DFT results

At the r²SCAN level, Al$_3$PAs$_2$ in P3m1, no. 156 (+2.4% (0001) biaxial strain, out-of-plane dimension fixed) shows an energy relative to the unstrained cell of 15.20 meV/atom and a mean in-plane stress, positive in tension of 4.381 GPa. According to rVV10, beta-V2O5 in P21/m (-1.2% biaxial strain in the (001) plane) has an energy relative to the unstrained cell of 2.491 meV/atom and a mean in-plane stress, positive in tension of -2.878 GPa. According to r²SCAN, AlB$_2$N$_3$ in P6$_3$mc, no. 186 (biaxially strained by -0.5% in the (0001) plane) has an energy relative to the unstrained cell of 0.959 meV/atom and a mean in-plane stress, positive in tension of -3.644 GPa. At the B3LYP+SOC level, Hg$_2$Zn$_3$S$_2$Te$_3$ in R3m, no. 160 (shear strain of +3% between the [1-100] and [11-20] directions) shows an energy relative to the unstrained cell of 1.599 meV/atom and a shear stress of 0.613 GPa. According to GGA-PBEsol, InGaN2 in R-3m (+0.8% biaxial strain in the (10-10) plane) has an energy relative to the unstrained cell of 1.208 meV/atom and a mean in-plane stress, positive in tension of 2.612 GPa. According to r²SCAN, Ba$_2$BeN$_2$ in I4/mmm, no. 139 (uniaxially strained by +1.5% along [100]) has an energy relative to the unstrained cell of 1.221 meV/atom and a uniaxial stress, positive in tension of 1.273 GPa. According to HSE, Hg2STe in P-4m2 (+1% biaxial strain in the (001) plane) has an energy relative to the unstrained cell of 0.752 meV/atom and a mean in-plane stress, positive in tension of 0.450 GPa. According to PET-OMAD-S (machine-learned potential), GeSi3 in R3m (-1.6% biaxial strain in the (0001) plane) has an energy relative to the unstrained cell of 6.152 meV/atom and a mean in-plane stress, positive in tension of -3.059 GPa. At the r²SCAN level, Zr$_2$N$_2$Se in P6$_3$/mmc, no. 194 (biaxially strained by -0.5% in the (0001) plane) shows an energy relative to the unstrained cell of 0.785 meV/atom and a mean in-plane stress, positive in tension of -1.686 GPa. At the r²SCAN level, InBiTa$_2$O$_8$ in P-1, no. 2 (biaxially strained by +1.6% in the (001) plane) shows an energy relative to the unstrained cell of 4.992 meV/atom and a mean in-plane stress, positive in tension of 3.793 GPa. According to N12, Mg$_2$Hg$_3$Se$_3$Te$_2$ in R3m, no. 160 (biaxially strained by +3% in the (0001) plane) has an energy relative to the unstrained cell of 11.96 meV/atom and a mean in-plane stress, positive in tension of 2.086 GPa. According to GGA-PBEsol, Al4P3As in R3m (-1% biaxial strain in the (0001) plane) has an energy relative to the unstrained cell of 2.463 meV/atom and a mean in-plane stress, positive in tension of -1.846 GPa. At the r²SCAN level, Sr2SnO2SeS in Cm (+1% biaxial strain in the (100) plane, other dimensions held) shows an energy relative to the unstrained cell of 1.797 meV/atom and a mean in-plane stress, positive in tension of 1.349 GPa. At the r²SCAN level, Na3H2At in I4/mmm (+2% biaxial strain in the (001) plane) shows an energy relative to the unstrained cell of 2.807 meV/atom and a mean in-plane stress, positive in tension of 1.010 GPa. At the PET-OMAD-S (machine-learned potential) level, T′-phase lanthanum copper oxide (biaxially strained by +2% in the (001) plane) shows an energy relative to the unstrained cell of 10.47 meV/atom and a mean in-plane stress, positive in tension of 5.696 GPa. At the r²SCAN level, Y$_2$ScInN$_4$ in Cmmm, no. 65 (biaxially strained by +2.4% in the (001) plane) shows an energy relative to the unstrained cell of 18.11 meV/atom and a mean in-plane stress, positive in tension of 8.696 GPa. At the PET-OMAD-S (machine-learned potential) level, rock salt lead monoselenide in Fm-3m, no. 225 (uniaxial [111] strain of -3.6%, laterally clamped) shows an energy relative to the unstrained cell of 7.182 meV/atom and a uniaxial stress, positive in tension of -2.274 GPa. According to GGA-PBEsol, silver aluminium oxide (AgAlO$_2$) in Pna2$_1$, no. 33 (shear strain of +1.2% between the [001] and [010] directions) has an energy relative to the unstrained cell of 0.173 meV/atom and a shear stress of 0.369 GPa. At the GGA-PBEsol level, Cs$_2$LiTlCl$_6$ in Fm-3m, no. 225 (+1.5% (001) biaxial strain, out-of-plane dimension fixed) shows an energy relative to the unstrained cell of 1.881 meV/atom and a mean in-plane stress, positive in tension of 0.690 GPa. At the r2SCAN+D3(BJ)-ATM level, rock salt burnt lime in Fm-3m, no. 225 (biaxially strained by -0.8% in the (111) plane) shows an energy relative to the unstrained cell of 1.406 meV/atom and a mean in-plane stress, positive in tension of -2.083 GPa. At the GGA-PBEsol level, Cd2HfO4 in C2/m (+2.25% biaxial strain in the (001) plane, other dimensions held) shows an energy relative to the unstrained cell of 8.673 meV/atom and a mean in-plane stress, positive in tension of 4.386 GPa. According to HSE, rock salt cadmium monoxide (+2.4% (001) biaxial strain, out-of-plane dimension fixed) has an energy relative to the unstrained cell of 13.68 meV/atom and a mean in-plane stress, positive in tension of 6.519 GPa. According to PET-OMat-S+D3(BJ) (machine-learned potential), Li$_3$ClI$_2$ in Imm2, no. 44 (biaxially strained by -0.75% in the (001) plane) has an energy relative to the unstrained cell of 0.166 meV/atom and a mean in-plane stress, positive in tension of -0.142 GPa. According to LDA, 1T-stannic selenide in P-3m1, no. 164 (uniaxial [11-20] strain of +4.5%, laterally clamped) has an energy relative to the unstrained cell of 16.02 meV/atom and a uniaxial stress, positive in tension of 4.365 GPa. At the PET-OMat-S+D3(BJ) (machine-learned potential) level, Sc$_4$In$_3$N$_7$ in R3m, no. 160 (uniaxially strained by -3% along [0001]) shows an energy relative to the unstrained cell of 10.59 meV/atom and a uniaxial stress, positive in tension of -9.456 GPa. At the CHGNet 0.3.0 (machine-learned potential) level, antiperovskite Ca3SnO in Pm-3m (+0.75% biaxial strain in the (111) plane) shows an energy relative to the unstrained cell of 0.656 meV/atom and a mean in-plane stress, positive in tension of 0.621 GPa. At the r2SCAN+rVV10 level, MgBeZnSe$_3$ in P3m1, no. 156 (shear strain of +3.6% between the [1-100] and [0001] directions) shows an energy relative to the unstrained cell of 1.645 meV/atom and a shear stress of 0.657 GPa. At the PET-OMAD-S (machine-learned potential) level, NiCu$_4$ in I4/m, no. 87 (biaxially strained by +1.2% in the (001) plane) shows an energy relative to the unstrained cell of 1.289 meV/atom and a mean in-plane stress, positive in tension of 1.477 GPa. At the PET-OMAD-S (machine-learned potential) level, β1-Cu$_3$Al (uniaxially strained by -1% along [001]) shows an energy relative to the unstrained cell of 0.040 meV/atom and a uniaxial stress, positive in tension of -0.120 GPa. At the r²SCAN level, SnHfO$_3$ in R3m, no. 160 (biaxially strained by -4.5% in the (0001) plane) shows an energy relative to the unstrained cell of 57.51 meV/atom and a mean in-plane stress, positive in tension of -14.56 GPa. At the PBEsol+D3(BJ) level, AlSiP in P3m1, no. 156 (biaxially strained by -3% in the (0001) plane) shows an energy relative to the unstrained cell of 23.47 meV/atom and a mean in-plane stress, positive in tension of -6.430 GPa. At the rev-vdW-DF2 level, Ca$_3$SeC$_3$ in P-6m2, no. 187 (uniaxially strained by -1.5% along [0001]) shows an energy relative to the unstrained cell of 1.697 meV/atom and a uniaxial stress, positive in tension of -1.937 GPa.